* LaAgOS in P4/nmm: PET-OMAD-S (machine-learned potential) (remark: without LO-TO splitting) top optical phonon 394 cm-1
* ordered Cd0.8Hg0.2S0.2Se0.8 in R3m, rhombohedral, +1.6% biaxial strain parallel to (0001): Stillinger-Weber (force field) (remark: without LO-TO splitting) top optical phonon 350 cm-1